## CdPt2Si2 (C2/m)
PET-OMAD-S (machine-learned potential) results
lowest zone-center optical phonon frequency (negative if imaginary): 57.30 1/cm

## Cd3S2Se (#71), under an applied pressure of 0.5 GPa
DFT-PBEsol results
lowest zone-center optical phonon frequency (negative if imaginary): 55.07 1/cm

## ZrNi2Cu3 (#191)
DFT-PBEsol results
lowest zone-center optical phonon frequency (negative if imaginary): 41.77 1/cm
ab-plane electron-phonon resistivity at room temperature: 22.56 uOhm cm
c-axis resistivity due to electron-phonon scattering at room temperature: 8.821 uOhm cm
λ: 0.240
mean free path of electrons at room temperature: 9.038 nm

## Na4Be4AsP3 (#107), under an applied pressure of 9 GPa
DFT-r2SCAN results
lowest zone-center optical phonon frequency (negative if imaginary): 153.2 1/cm
relative permittivity ε_r (electronic contribution, averaged over directions): 6.830
long-wavelength refractive index n_∞ averaged over polarisation directions: 2.614

## TiPtSSe3 (Pm)
r2SCAN+D3(BJ) results
lowest zone-center optical phonon frequency (negative if imaginary): 93.64 1/cm

## PS2 (#12)
rVV10 results
lowest zone-center optical phonon frequency (negative if imaginary): -216.1 1/cm

## Sn5GeSi4C2 (#8), +2% biaxial strain parallel to (001)
PET-MAD-S 1.6 (machine-learned potential) results
lowest zone-center optical phonon frequency (negative if imaginary): 64.77 1/cm

## In2TaNbO8 (#3), +0.75% biaxial strain parallel to (010)
DFT-PBEsol results
lowest zone-center optical phonon frequency (negative if imaginary): 109.8 1/cm
relative permittivity ε_r (electronic contribution, averaged over directions): 5.171
long-wavelength refractive index n_∞ averaged over polarisation directions: 2.274

## KNbTe2 (#187)
DFT-PBEsol results
lowest zone-center optical phonon frequency (negative if imaginary): 88.84 1/cm

## CsAuSe3 (#15)
DFT-PBEsol results
lowest zone-center optical phonon frequency (negative if imaginary): 22.41 1/cm

## Tl2MgSiS4 (#121)
DFT-PBEsol results
lowest zone-center optical phonon frequency (negative if imaginary): 12.08 1/cm

## BaLa3Zn2 (#99)
DFT-HSE06 results
lowest zone-center optical phonon frequency (negative if imaginary): 35.60 1/cm

## Cd3STe2 (#44), -3% biaxial strain parallel to (001)
DFT-HSE06 results
lowest zone-center optical phonon frequency (negative if imaginary): 35.19 1/cm

## MgCdS2 (#122)
DFT-r2SCAN results
lowest zone-center optical phonon frequency (negative if imaginary): 67.62 1/cm
average lattice thermal conductivity at room temperature: 8.380 W/m-K
κ_L perpendicular to c at room temperature: 8.056 W/m-K
κ_L along the c axis at room temperature: 9.029 W/m-K
κ_l,avg (300 K, no isotope scattering): 8.576 W/m-K

## CsAgMgTe2 (#119)
DFT-r2SCAN results
lowest zone-center optical phonon frequency (negative if imaginary): 42.55 1/cm
relative permittivity ε_r (electronic contribution, averaged over directions): 5.382
long-wavelength refractive index n_∞ averaged over polarisation directions: 2.320
birefringence Δn (n_e − n_o): -0.163

## CsRb3Se2 (#115)
PET-OMat-S (machine-learned potential) results
lowest zone-center optical phonon frequency (negative if imaginary): 38.26 1/cm

## CoPt4Ni (#123)
EAM (force field) results
lowest zone-center optical phonon frequency (negative if imaginary): 58.51 1/cm

## BiTaSe4 (#88)
DFT-r2SCAN results
lowest zone-center optical phonon frequency (negative if imaginary): -31.39 1/cm

## TiNb5W2Al4 (#107), strained +2.4% in shear between [110] and [001]
DFT-PBEsol results
lowest zone-center optical phonon frequency (negative if imaginary): 43.36 1/cm

## CaSr3S4 (#123), +3% biaxial strain parallel to (100)
DFT-PBEsol results
lowest zone-center optical phonon frequency (negative if imaginary): 60.39 1/cm
relative permittivity ε_r (electronic contribution, averaged over directions): 4.852
long-wavelength refractive index n_∞ averaged over polarisation directions: 2.203

## BaGeAs2O8 (#12), -0.5% biaxial strain parallel to (001)
DFT-r2SCAN results
lowest zone-center optical phonon frequency (negative if imaginary): 68.28 1/cm

## MgRh2 (Fd-3m)
DFT-PBEsol results
lowest zone-center optical phonon frequency (negative if imaginary): -37.98 1/cm

## Cs2Na2ZrS3Se (#1), constrained to the Cs2Ag2ZrS3Se lattice
DFT-PBEsol results
lowest zone-center optical phonon frequency (negative if imaginary): 38.01 1/cm
relative permittivity ε_r (electronic contribution, averaged over directions): 4.128
long-wavelength refractive index n_∞ averaged over polarisation directions: 2.032

## CdZn3Se4 (Amm2)
DFT-PBEsol results
lowest zone-center optical phonon frequency (negative if imaginary): 16.95 1/cm
average lattice thermal conductivity at room temperature: 3.266 W/m-K
κ_l,avg (300 K, no isotope scattering): 3.316 W/m-K

## SrAg5 (#191), +3% biaxial strain parallel to (11-20)
DFT-r2SCAN results
lowest zone-center optical phonon frequency (negative if imaginary): 41.76 1/cm

## HgTlAlSeTe3 (#1)
DFT-HSE06 results
lowest zone-center optical phonon frequency (negative if imaginary): 36.72 1/cm

## BaP2O6 (P-31m)
DFT-PBEsol results
lowest zone-center optical phonon frequency (negative if imaginary): 101.2 1/cm
relative permittivity ε_r (electronic contribution, averaged over directions): 3.301
long-wavelength refractive index n_∞ averaged over polarisation directions: 1.817
birefringence Δn (n_e − n_o): -0.003
experimental value: BaP2O6 (amorphous): refractive index 1.5899 (at 546.06 nm, melt-quenched glass)

## Cu3Au-type Ni3Sn, +1.5% biaxial strain parallel to (001)
HSE12 results
lowest zone-center optical phonon frequency (negative if imaginary): 133.9 1/cm

## Cd3ZnSe4 (#38), strained +2.4% in shear between [010] and [100]
PET-OMat-S (machine-learned potential) results
lowest zone-center optical phonon frequency (negative if imaginary): 34.83 1/cm

## TaW2Mo (Immm), at 8 GPa
EAM (force field) results
lowest zone-center optical phonon frequency (negative if imaginary): 120.3 1/cm

## RbIr2As2 (#139)
PET-MAD-S 1.6 (machine-learned potential) results
lowest zone-center optical phonon frequency (negative if imaginary): 76.12 1/cm

## Pd2Ga3 (#164)
MACE-MPA-0 (machine-learned potential) results
lowest zone-center optical phonon frequency (negative if imaginary): 82.59 1/cm